Calculated properties

At the HSE06 level, HfSi (Cmcm) (on the lattice of TiSi) shows a density of states within about 0.2 eV of the Fermi level of 0.189 states/eV per atom and a mean Fermi velocity of 6.535 10⁵ m/s.

At the HISS level, Au2Cu2InSn (I4mm) shows a density of states within about 0.2 eV of the Fermi level of 0.226 states/eV per atom.

At the rev-vdW-DF2 level, BaCaSb2N2 (P-4m2) (remark: doubtful) shows a density of states within about 0.2 eV of the Fermi level of 0.424 states/eV per atom.

At the HSE06 level, BaRh3B2 (P6/mmm) shows a density of states within about 0.2 eV of the Fermi level of 0.232 states/eV per atom.

At the r2SCAN level, Al5N4As (I-4m2) shows a density of states within about 0.2 eV of the Fermi level of 0.100 states/eV per atom.

According to HSE06, YScCTe (P-6m2) has a density of states within about 0.2 eV of the Fermi level of 0.108 states/eV per atom, a shear modulus (Hill average) of 63.30 GPa, a Young's modulus (Hill average) of 156.9 GPa, an elastic constant C11 of 172.3 GPa, an elastic constant C12 of 64.03 GPa and an elastic constant C13 of 57.51 GPa.

At the PBEsol level, BaAu5 (F-43m) shows a density of states within about 0.2 eV of the Fermi level of 0.443 states/eV per atom, a Drude plasma energy (mean over directions) of 4.026 eV and a resistivity times mean free path, ρλ (mean over directions) of 19.33 10⁻¹⁶ Ω m².

According to r2SCAN, FeRuB2 (Imm2) has a density of states within about 0.2 eV of the Fermi level of 0.422 states/eV per atom, a mean Fermi velocity of 4.177 10⁵ m/s, a shear modulus (Hill average) of 155.3 GPa, a Young's modulus (Hill average) of 395.8 GPa, a Poisson's ratio (Hill average) of 0.274 and a longitudinal speed of sound in a polycrystal of 7.935 km/s.

Measurements on Ni (fcc, Fm-3m) find an ordered moment of 0.6 μB (for Ni, 0 K, neutron diffraction). At the HSE06 level, hcp Ni (remark: doubtful: the cell isn't fully relaxed) shows a density of states within about 0.2 eV of the Fermi level of 0.732 states/eV per atom, a spin polarisation near the Fermi level of -70.90 % and a largest spin moment on one atom of 0.887 μB.

At the HSE06 level, ScPtIn (P-62m) shows a density of states within about 0.2 eV of the Fermi level of 0.530 states/eV per atom.

At the optB88-vdW level, RuSn2 (I4/mcm) (ε_biax = -0.8% in the (100) plane) shows a density of states within about 0.2 eV of the Fermi level of 0.663 states/eV per atom.

At the r2SCAN level, Co3Ga (Fm-3m) (remark: doubtful) shows a density of states within about 0.2 eV of the Fermi level of 0.789 states/eV per atom, a mean Fermi velocity of 3.381 10⁵ m/s, a spin polarisation near the Fermi level of -62.36 % and a largest spin moment on one atom of 2.106 μB.

According to AM05, CaNiSiGe2 (I4mm) has a density of states within about 0.2 eV of the Fermi level of 0.322 states/eV per atom.

According to HSE06, SrPt2Zn3 (P6/mmm) (+2.25% shear strain between [11-20] and [1-100]) has a density of states within about 0.2 eV of the Fermi level of 0.322 states/eV per atom, an energy relative to the unstrained cell of 1.128 meV/atom and a shear stress of 0.842 GPa.

At the r2SCAN level, InGeAlTe3 (P3m1) shows a density of states within about 0.2 eV of the Fermi level of 0.193 states/eV per atom, a Drude plasma energy (along c) of 2.376 eV, a resistivity times mean free path, ρλ (mean over directions) of 63.44 10⁻¹⁶ Ω m², a resistivity times mean free path, ρλ (in the basal plane) of 65.44 10⁻¹⁶ Ω m² and a resistivity times mean free path, ρλ (along c) of 59.79 10⁻¹⁶ Ω m².

According to HSE06, VGe (P213) has a density of states within about 0.2 eV of the Fermi level of 0.317 states/eV per atom.

According to SCAN, W2IrPt (I4/mmm) has a density of states within about 0.2 eV of the Fermi level of 0.518 states/eV per atom and a mean Fermi velocity of 5.661 10⁵ m/s.

At the TM level, VCo (Pm-3m) shows a density of states within about 0.2 eV of the Fermi level of 0.706 states/eV per atom, a mean Fermi velocity of 2.825 10⁵ m/s, a spin polarisation near the Fermi level of 67.26 % and a largest spin moment on one atom of 1.330 μB.

According to r2SCAN+SOC, AgAl6 (C2/m) (at the lattice parameters of CuAl6) has a density of states within about 0.2 eV of the Fermi level of 0.362 states/eV per atom.

According to LDA (VWN), HfTe2 (P63mc) (at 3 GPa) has a density of states within about 0.2 eV of the Fermi level of 0.321 states/eV per atom.

At the SCAN level, BaMg2Cu (R3m) (at the lattice parameters of BaMg2Au) shows a density of states within about 0.2 eV of the Fermi level of 0.667 states/eV per atom and a mean Fermi velocity of 4.989 10⁵ m/s.

At the LDA level, TlAs (P4/nmm) (remark: doubtful) shows a density of states within about 0.2 eV of the Fermi level of 0.425 states/eV per atom.

According to vdW-DF3-opt1, orthorhombic RuB2 (ε_biax = +1% in the (100) plane) has a density of states within about 0.2 eV of the Fermi level of 0.207 states/eV per atom, an energy relative to the unstrained cell of 3.481 meV/atom and a mean in-plane stress, positive in tension of 6.568 GPa.

According to SCAN+rVV10, EuNiGe3 (I4mm) has a density of states within about 0.2 eV of the Fermi level of 0.521 states/eV per atom, a spin polarisation near the Fermi level of 42.44 % and a largest spin moment on one atom of 6.548 μB.

According to HSE12, Cu2ZrP2 (P-3m1) has a density of states within about 0.2 eV of the Fermi level of 0.077 states/eV per atom.

According to rev-vdW-DF2, La2CuSi (Pmm2) (at the lattice parameters of La2CuAl) has a density of states within about 0.2 eV of the Fermi level of 0.756 states/eV per atom and a mean Fermi velocity of 2.449 10⁵ m/s.

According to HSE06, YPdAs (P63mc) has a density of states within about 0.2 eV of the Fermi level of 0.122 states/eV per atom, a shear modulus (Hill average) of 45.26 GPa, a Young's modulus (Hill average) of 119.2 GPa, an elastic constant C11 of 202.7 GPa, an elastic constant C12 of 123.4 GPa and an elastic constant C13 of 60.06 GPa.

According to LDA, CsAgAsCl6 (C2) (ε = +1% along [001], all other strain components zero) (remark: doubtful: the average over energy may be far from the value at the Fermi level itself, and can even change the other way) has a density of states within about 0.2 eV of the Fermi level of 0.577 states/eV per atom.

According to AM05, Ba2ScO3 (Immm) (uniaxially strained by +1.5% along [001]) has a density of states within about 0.2 eV of the Fermi level of 0.135 states/eV per atom, an energy relative to the unstrained cell of 1.411 meV/atom and a uniaxial stress, positive in tension of 1.737 GPa.

According to r2SCAN+D3(BJ)-ATM, Nb2RhSi2 (P4/mbm) has a density of states within about 0.2 eV of the Fermi level of 0.580 states/eV per atom.

According to HSE03+SOC, PtIn2 (Fm-3m) has a density of states within about 0.2 eV of the Fermi level of 0.348 states/eV per atom and a mean Fermi velocity of 12.15 10⁵ m/s.

According to LDA, MgSn2 (R32) (remark: doubtful) has a density of states within about 0.2 eV of the Fermi level of 0.461 states/eV per atom.